Simulation summary

Co_Al at the Σ5 (310)[001] STGB of CsCl-type RuAl, one solute per 0.84 nm² of boundary area by RPBE (remark: not checked against measurements) -> energy of the solute at its most stable segregation site minus that on a substitutional site in bulk RuAl -0.44 eV